Simulation summary

Compound, Space group, Method, Remark, Result
Ti4Ru5Ga, P4/mmm, r²SCAN, "metallic, and in good metals electrons carry most of the heat", B/G 1.99; speed of sound (longitudinal) 6.55 km s⁻¹; transverse speed of sound 3.59 km s⁻¹; average acoustic velocity 4.00 km s⁻¹; Debye characteristic temperature 492 K; theoretical minimum κL 1.3 W/m·K
ScInS3, P2_1/m, r2SCAN+rVV10, -, ⟨q_Bader⟩(Sc) 1.89 e; ⟨q_Bader⟩(In) 1.38 e; ⟨q_Bader⟩(S) -1.09 e